{"formula": "Tl2CuNiCl6", "sg": "I4/mmm", "xc": "r2SCAN+U", "net magnetization [μB per atom]": 0.10}
{"formula": "FePd3Au2", "sg": "Cmmm", "xc": "r²SCAN", "net magnetization [μB per atom]": 0.70}
{"formula": "Mn₃Ni₅", "sg": "#65", "xc": "r²SCAN", "net magnetization [μB per atom]": 0.74}
{"formula": "RbV₂Br₈", "sg": "#2", "xc": "r2SCAN+U+rVV10", "net magnetization [μB per atom]": 0.27}